| Formula | Space group | Theory | Energy of formation [eV/atom] |
|---|---|---|---|
| rhombohedral Fe₃MnThP₁₂ | R3̄, No. 148 | r²SCAN | -0.57 |
| orthorhombic BiSnPtIr₂Hf₂ScTe | Imm2, No. 44 | r²SCAN | -0.95 |